Simulation summary

At the PET-OMat-S (machine-learned potential) level, TiReS₃Se in No. 156 (remark: doubtful: it includes the strain energy of another functional's geometry) shows a formation energy of -0.65 eV per atom.

At the r²SCAN level, PbAlGeH in No. 156 (remark: doubtful: it includes the strain energy of another functional's geometry) shows a formation energy of 0.17 eV per atom.

According to PET-OMat-S (machine-learned potential), SnSi₃C₂Ge₂ in No. 6 has a formation energy of 0.21 eV per atom.

At the MACE-MPA-0+D3(BJ) (machine-learned potential) level, Hf₅SiN₈ in No. 166 shows a formation energy of -1.56 eV per atom.

According to SevenNet-0 (machine-learned potential), Ni₄Ag₅Sn₃ in No. 156 has a formation energy of 0.04 eV per atom.

At the vdW-DF-cx level, Mg₂Zn₃SeTe₄ in No. 160 shows a formation energy of -0.54 eV per atom.

At the GGA-PBE level, FeNi₂₁InSi₆ in No. 216 shows a formation energy of -0.25 eV per atom.

According to LDA, VHfS₄ in No. 12 (remark: doubtful) has a formation energy of -1.29 eV per atom.